DFT results

Task: estimate the HSE06 + one-dimensional multiphonon theory result for Li_Zn-F_i in InGaZnO4 (IGZO) in P2/m (cation-ordered cell, M = 1 μB at charge -1, M = 0 μB at charge -2) (remark: the pair isn't bound at some charges; such values missed their lab check badly, and real capture can be far faster).
Answer: direct multiphonon-emission cross section for conduction-band electron capture at 300 K, q = -1 4.6e-17 cm², direct multiphonon-emission cross section for conduction-band electron capture at 150 K, q = -1 2.4e-17 cm², direct multiphonon-emission cross section for conduction-band electron capture at 450 K, q = -1 5.6e-17 cm², direct multiphonon electron capture coefficient at 300 K for the defect in charge state -1 1.1e-09 cm³/s and activation energy of the electron capture cross-section near 300 K, charge state -1 0.02 eV

Task: estimate the r2SCAN + one-dimensional multiphonon theory with HSE06 coupling result for the point defect Co_Zn in wurtzite zinc oxide (total spin moment of 4 μB in the +1 charge state and 3 μB in the 0 charge state) (remark: other routes probably dominate; depends on where the coupling is taken; such values missed their lab check badly, and real capture can be far faster).
Answer: direct multiphonon-emission cross section for conduction-band electron capture at 300 K, q = +1 1.7e-17 cm²

Q: What does DD-r2SCAN + one-dimensional multiphonon theory with HSE06 coupling give for Te_As-V_As in ZB gallium arsenide (total spin moment of 1 μB in the +1 charge state and 0 μB in the 0 charge state) (remark: one charge is never the lowest (negative U); one vibration describes it poorly; from an extrapolated curve; such values missed their lab check badly, and real capture can be far faster)?
A: The σ_p(T = 300 K) for direct multiphonon capture of a hole at a defect of charge 0 is 2.4e-14 cm².

Task: estimate the DD-r2SCAN + one-dimensional multiphonon theory with HSE06 coupling result for the point defect Tc_Ti in tetragonal strontium titanate in I4/mcm (total spin moment of 0 μB in the +3 charge state and 1 μB in the +2 charge state) (remark: the carrier changes its orbital on the way; depends on the cell's size; may include a distortion of the host itself; other routes probably dominate; such values missed their lab check badly, and real capture can be far faster).
Answer: σ_p(T = 300 K) for direct multiphonon capture of a hole at a defect of charge +2 8.1e-18 cm²

Q: What does HSE06 + one-dimensional multiphonon theory give for Ca on Ga's site next to Mn on Ga's site in wurtzite GaN in P63mc (net spin 2 μB at charge +1 and 3 μB at charge 0) (remark: from an extrapolated curve; other routes probably dominate; such values missed their lab check badly, and real capture can be far faster)?
A: The direct multiphonon-emission cross section for conduction-band electron capture at 300 K, q = +1 is 3.7e-24 cm², the direct multiphonon-emission cross section for conduction-band electron capture at 150 K, q = +1 is 1.4e-24 cm², the direct multiphonon-emission cross section for conduction-band electron capture at 450 K, q = +1 is 1.9e-23 cm², the direct multiphonon electron capture coefficient at 300 K for the defect in charge state +1 is 9.7e-17 cm³/s and the activation energy of the electron capture cross-section near 300 K, charge state +1 is 0.08 eV.

Q: What does DD-r2SCAN + one-dimensional multiphonon theory with HSE06 coupling give for Si on Hf's site next to W on Hf's site in monoclinic HfO2 in P21/c (net spin 1 μB at charge +1 and 2 μB at charge 0, in a metastable form at charge 0) (remark: from an extrapolated curve; other routes probably dominate; such values missed their lab check badly, and real capture can be far faster)?
A: The direct multiphonon-emission cross section for conduction-band electron capture at 300 K, q = +1 is 4.8e-17 cm².

Task: estimate the HSE06 + one-dimensional multiphonon theory result for the point defect Ti_Zr in m-zirconia (total spin moment of 2 μB in the +2 charge state and 1 μB in the +1 charge state) (remark: the same atoms are lower as another defect; the host also self-traps holes; from an extrapolated curve; such values missed their lab check badly, and real capture can be far faster).
Answer: σ_p(T = 300 K) for direct multiphonon capture of a hole at a defect of charge +1 6.2e-20 cm², σ_p(T = 150 K) for direct multiphonon capture of a hole at a defect of charge +1 4.5e-22 cm², σ_p(T = 450 K) for direct multiphonon capture of a hole at a defect of charge +1 7.1e-19 cm², hole capture coefficient C_p at 300 K by direct multiphonon capture, initial charge state +1 4e-13 cm³/s and activation energy of the hole capture cross section near 300 K for charge state +1 0.17 eV

Task: estimate the HISS + one-dimensional multiphonon theory with HSE06 coupling result for the point defect Ge_Al in zincblende aluminum arsenide (total spin moment of 0 μB in the +1 charge state and 1 μB in the 0 charge state) (remark: other routes probably dominate; such values missed their lab check badly, and real capture can be far faster).
Answer: direct multiphonon-emission cross section for conduction-band electron capture at 300 K, q = +1 6.1e-19 cm²

Task: estimate the DD-r2SCAN + one-dimensional multiphonon theory with HSE06 coupling result for Li_Ga-H_i in beta-gallium oxide in C2/m (Ga site with 4 O ligands, mean bond length 1.84 Å, net spin moment 1 μB when the charge is 0 and 0 μB when it is -1) (remark: the host also self-traps holes; from an extrapolated curve; such values missed their lab check badly, and real capture can be far faster).
Answer: σ_p(T = 300 K) for direct multiphonon capture of a hole at a defect of charge -1 3.5e-15 cm²

Task: estimate the HSE06 + one-dimensional multiphonon theory result for N_O-Li_i in alpha-quartz silica (spin-polarized, total moment 1 μB at charge state -1 and 0 μB at charge state -2, not the lowest-energy structure but a metastable one at charge state -2) (remark: one charge is never the lowest (negative U); the pair isn't bound at some charges; the repulsion is overstated; such values missed their lab check badly, and real capture can be far faster).
Answer: direct multiphonon-emission cross section for conduction-band electron capture at 300 K, q = -1 5.9e-24 cm², direct multiphonon-emission cross section for conduction-band electron capture at 450 K, q = -1 1.3e-21 cm², direct multiphonon electron capture coefficient at 300 K for the defect in charge state -1 9.8e-17 cm³/s and activation energy of the electron capture cross-section near 300 K, charge state -1 0.39 eV

Task: estimate the HSE06 + one-dimensional multiphonon theory result for Mo on Al's site in α-Al2O3 in R-3c (net spin 3 μB at charge 0 and 2 μB at charge -1) (remark: the carrier changes its orbital on the way; from an extrapolated curve; such values missed their lab check badly, and real capture can be far faster).
Answer: direct multiphonon-emission cross section for conduction-band electron capture at 300 K, q = 0 6.9e-17 cm², direct multiphonon-emission cross section for conduction-band electron capture at 150 K, q = 0 9.5e-17 cm², direct multiphonon-emission cross section for conduction-band electron capture at 450 K, q = 0 5.7e-17 cm², direct multiphonon electron capture coefficient at 300 K for the defect in charge state 0 1.3e-09 cm³/s and activation energy of the electron capture cross-section near 300 K, charge state 0 -0.01 eV

Q: What does HISS + one-dimensional multiphonon theory with HSE06 coupling give for B_Si-V_N in β-silicon nitride (N site with 3 Si ligands, mean bond length 1.73 Å, net spin moment 1 μB when the charge is -1 and 0 μB when it is -2) (remark: one charge is never the lowest (negative U); the pair isn't bound at some charges; one vibration describes it poorly; such values missed their lab check badly, and real capture can be far faster)?
A: The direct multiphonon-emission cross section for conduction-band electron capture at 300 K, q = -1 is 2.7e-20 cm².